DFT results

When H_i defect in amorphous Sn-Zn oxide, cation ratio Sn:Zn = 1:2 (154-atom sample no. 2) is calculated with DFT-r2SCAN (remark: a learned potential made the glass; not checked against measurements), the mean O-site energy relative to the most stable form identified, over all O sites, +1 charge state is 0.78 eV and the energy scatter (1σ) over all O sites, charge +1 is 0.37 eV.